Simulation summary

LDA predicts that SnSi3O8 (R3m) (at 7.5 GPa) has a cell parameter a of 5.294 Å, a c-axis length of 27.04 Å, a density of 2.512 g/cc, an average distance from each atom to its closest neighbor of 1.600 Å, a shortest O–neighbor distance in the first coordination shell of 1.560 Å and a maximum distance from O to its first-shell neighbors of 1.603 Å.
PBEsol predicts that a sheet of Ge2SbAlS5 has a cell parameter a of 3.701 Å, an average distance from each atom to its closest neighbor of 2.574 Å, a thickness between the outermost atoms of 12.26 Å, a shortest S–neighbor distance in the first coordination shell of 2.374 Å and a maximum distance from S to its first-shell neighbors of 2.850 Å.
Experiment gives unstrained Be12Co (I4/mmm) a density of 2.493 g/cm³ (X-ray density). Experiment gives unstrained Be12Co (ThMn12 type, I4/mmm) a = 7.237, c = 4.249 Å. PBEsol predicts that Be12Co (I4/mmm) (-0.5% biaxial strain parallel to (001)) has a cell parameter a of 7.092 Å, a c-axis length of 4.073 Å, a density of 2.708 g/cc, an average distance from each atom to its closest neighbor of 2.111 Å, a shortest Be–neighbor distance in the first coordination shell of 2.036 Å and a maximum distance from Be to its first-shell neighbors of 2.567 Å.
PBE predicts that GeSc2Te4 (I-4m2) has a cell parameter a of 5.907 Å, a c-axis length of 11.71 Å, a density of 5.469 g/cc and an average distance from each atom to its closest neighbor of 2.910 Å.
PBE gives InGaO3 (R32) a cell parameter a of 5.345 Å, a c-axis length of 14.12 Å, a density of 6.631 g/cc, an average distance from each atom to its closest neighbor of 2.057 Å, a shortest O–neighbor distance in the first coordination shell of 2.007 Å and a maximum distance from O to its first-shell neighbors of 2.115 Å.
PBE predicts that ZnBi2TiO6 (P4mm) has a cell parameter a of 5.301 Å, a c-axis length of 4.986 Å, a density of 7.435 g/cc, an average distance from each atom to its closest neighbor of 1.978 Å and a shortest Bi–X distance (X any atom) of 2.317 Å.
PBEsol predicts that W2MoO9 (P-3m1) (under uniaxial strain of -0.8% in the [0001] direction) has a cell parameter a of 5.394 Å, a c-axis length of 6.532 Å, a density of 6.132 g/cc, an average distance from each atom to its closest neighbor of 1.897 Å, a shortest W–neighbor distance in the first coordination shell of 1.903 Å and a maximum distance from W to its first-shell neighbors of 1.903 Å.
r²SCAN+rVV10 predicts that SnMgSTe (R3m) has a cell parameter a of 4.099 Å, a c-axis length of 20.99 Å, a density of 4.936 g/cc, an average distance from each atom to its closest neighbor of 2.798 Å, a shortest Te–neighbor distance in the first coordination shell of 3.021 Å and a maximum distance from Te to its first-shell neighbors of 3.140 Å.